Calculated properties

r2SCAN+SOC predicts that BaCa4Te3Se2 (#8) (remark: doubtful: it includes the strain energy of another functional's geometry) has an energy of mixing from BaCa4Te5 and BaCa4Se5 in the C2/m structure of 17.86 meV/atom.